DFT results

formula & space group & case & functional & remark & result & measured \\
\hline
GaAlN2 & P3m1 & (11-20) surface, 9.4 Å film & DFT (PBE) & - & E_vac − E_CBM 3.4 eV & - \\
La2Pd2Cd & P4/mbm & - & DFT (PBEsol) & - & V/N 24 Å3/atom & - \\
TiSnS4 (110) & Imma, orthorhombic & 10.0 Å film & hybrid DFT (HSE06) & - & E_vac − E_CBM 5.1 eV & - \\
InBi (001) & P4/nmm, tetragonal & 4.9 Å film & DFT (PBE) & doubtful & density of states within about 0.2 eV of the Fermi energy 0.271 states/eV per atom & - \\
YTaO4 (100) & I-4m2, tetragonal & 6.0 Å film & HSE06@PBE & - & E_vac − E_VBM 6.8 eV & - \\
CuO & P42/mmc & (101) surface, 10.3 Å film & PBE+D3(BJ) & doubtful: it includes the strain energy of another functional's geometry & surface energy 1.0 J m-2 & - \\
NiTeSe & P3m1 & - & WC & - & density of states within about 0.2 eV of the Fermi energy 0.488 states/eV per atom; average electron speed at the Fermi level 5.252 10⁵ m/s & - \\
ilmenite-type KSbO3 (11-20) & - & 5.5 Å film & DFT (PBEsol) & - & E_vac − E_VBM 5.8 eV & - \\
CoNiSi2 (100) & Pmn2_1, orthorhombic & 7.9 Å film & DFT (PBE) & - & work function 4.6 eV & - \\
CdMn3Te4 & P-3m1, trigonal & - & RPBE & not the ground state; doubtful: it includes the strain energy of another functional's geometry & E_f -0.2 eV per atom & - \\
Ti2Ta2NbVSi12 & C2, monoclinic & - & DFT (r2SCAN) & - & V/N 14 Å3/atom & - \\
CaFeCoP2 (100) & I-4m2, tetragonal & 3.8 Å film & DFT (PBE) & doubtful & work function 4.1 eV & - \\
NiFe (11-20) & R-3m, rhombohedral & 7.4 Å film & DFT (PBEsol) & - & total magnetic moment per atom 1.6 μB per atom & - \\
SnGe3Si2N8 & Pm, monoclinic & - & hybrid DFT (HSE06) & - & theoretical max. energy gap near EF 3.606 eV; theoretical electronic gap between occupied and empty levels 3.606 eV & - \\
SrSnP & P4/nmm, tetragonal & neutral P vacancy (VP), 24-atom cell, from the pure elements & BLYP & doubtful: it includes the strain energy of another functional's geometry & formation energy E_f 1.1 eV & - \\
VSi2 & Fddd & (001) surface, 10.4 Å film & DFT (PBEsol) & - & work function 4.2 eV & VSi2 (P6222): work function = 3.2 eV (298 K) \\
γ′-Cu3Al & - & - & DFT (PBEsol) & - & E_f -0.2 eV per atom & Cu3Al (phase not stated): formation enthalpy = -16.8 kcal/mol (298 K) \\
Co2GeS2Se (001) & P2_1, monoclinic & 16.6 Å film & DFT (PBEsol) & - & surface energy 0.9 J m-2 & - \\
GeP3 & R-3m, rhombohedral & - & DFT (PBEsol) & - & density of states within about 0.4 eV of the Fermi energy 0.214 states/eV per atom & - \\
Pd2Ni2GeSi3 & Pm, monoclinic & neutral interstitial Ge (Ge_i), 32-atom cell & DFT (PBE) & - & largest host-atom relaxation distance 2.261 angstrom & - \\
HfZrO4 & Pmmn & (100) surface, 5.4 Å film & PBE0@PBE & - & E_vac − E_VBM 6.2 eV & - \\
ordered Cs0.25K0.75F & Pm-3m, cubic & - & DFT (PBEsol) & - & V/N 21 Å3/atom & - \\
La3Mg & - & (111) film, about 9 Å thick, with Ti for the outermost La & DFT (PBEsol) & - & average nearest-neighbor distance 2.940 angstrom; thickness d from the bottommost to the topmost atom 5.394 angstrom; dNN between a substituted site and the rest of the film 2.844 angstrom & - \\
YScAl2N4 & R-3m, rhombohedral & neutral Sc vacancy (VSc), 32-atom cell & DFT (PBEsol) & - & average outward relaxation of the first-neighbor shell around the defect 0.087 angstrom; largest host-atom relaxation distance 0.096 angstrom & - \\